Computed values

When amorphous Si43Al37Ca20 oxide is calculated with r²SCAN+rVV10 (remark: a learned potential made the glass), the density is 2.666 g/cm³, the Young's modulus is 79.7 GPa, the mean coordination of the cations is 4.56, the mean bond length is 1.896 Å and the formation energy is -3.14 eV/atom. We ran r²SCAN+rVV10 on Ta-Si-Al-Ti-O glass (cation ratio Ta:Si:Al:Ti = 44:29:21:6) (remark: a learned potential made the glass) and found that its density is 4.961 g/cm³, its Young's modulus is 75.6 GPa, its mean coordination of the cations is 4.74, its mean bond length is 1.827 Å and its formation energy is -3.03 eV/atom. When amorphous Ge33Te35Se32 is calculated with r²SCAN+rVV10 (remark: a learned potential made the glass), the density is 4.897 g/cm³, the Young's modulus is 19.7 GPa, the mean coordination is 2.67, the mean bond length is 2.529 Å and the formation energy is -0.0615 eV/atom. We ran r²SCAN+rVV10 on Sn-Zn-Mg-O glass (cation ratio Sn:Zn:Mg = 43:35:22) (remark: a learned potential made the glass) and found that its density is 5.772 g/cm³, its Young's modulus is 124 GPa, its mean coordination of the cations is 5.16, its mean bond length is 2.042 Å and its formation energy is -1.93 eV/atom. When Ga-In-Ge-Sn-O glass (cation ratio Ga:In:Ge:Sn = 41:31:15:13) is calculated with r²SCAN+rVV10 (remark: a learned potential made the glass), the density is 5.922 g/cm³, the Young's modulus is 107 GPa, the mean coordination of the cations is 5.16, the mean bond length is 2.001 Å and the formation energy is -1.86 eV/atom. We ran r2SCAN on iron-silicon-boron glass (81 at.% Fe, 5 at.% Si and 14 at.% B) (remark: a learned potential made the glass) and found that its density is 7.260 g/cm³, its mean coordination is 12.2, its mean bond length is 2.498 Å and its formation energy is 0.0188 eV/atom. When Hf-Al-Ba-O glass (cation ratio Hf:Al:Ba = 55:26:19) is calculated with r²SCAN+rVV10 (remark: a learned potential made the glass), the density is 7.115 g/cm³, the Young's modulus is 105 GPa, the mean coordination of the cations is 6.04, the mean bond length is 2.223 Å and the formation energy is -3.54 eV/atom. When Al-B-P-Si-O glass (cation ratio Al:B:P:Si = 43:23:22:12) is calculated with r²SCAN+rVV10 (remark: a learned potential made the glass), the density is 2.417 g/cm³, the Young's modulus is 66.1 GPa, the mean coordination of the cations is 3.90, the mean bond length is 1.625 Å and the formation energy is -2.82 eV/atom.